* MnHf7Zr8O32 [Fmm2]: DFT-r2SCAN (remark: the magnetic order is undecided) highest magnetic moment on any atom 2.54 μB, saturation magnetic polarisation J_s 0.06 T, lowest energy among non-FM spin configurations, referenced to FM 0.0 meV per magnetic atom
* V5Se2 [I4/mmm]: r2SCAN+rVV10 highest magnetic moment on any atom 1.05 μB, saturation magnetic polarisation J_s 0.02 T, magnitude of the spin polarization at the Fermi level 10 %, lowest energy among non-FM spin configurations, referenced to FM -6 meV per magnetic atom
* Ca12PtV7O32 [P1]: DFT-r2SCAN (remark: the magnetic order is undecided) highest magnetic moment on any atom 0.28 μB, saturation magnetic polarisation J_s 0.02 T, lowest energy among non-FM spin configurations, referenced to FM 0.0 meV per magnetic atom
* Y9In3N2 [P-3m1]: r2SCAN+rVV10 (remark: the magnetic order is undecided) highest magnetic moment on any atom 0.08 μB, saturation magnetic polarisation J_s 0.06 T, magnitude of the spin polarization at the Fermi level 29 %